DFT results

CoZr₃Ge₂ (0 0 1) surface [Pnma, orthorhombic], slab thickness = 5.2 Å; HSE06; theoretical band gap 0.00 eV
RhIr₂Cr [Ama2, orthorhombic]; PBEsol; atomic volume 13.2 Å³/atom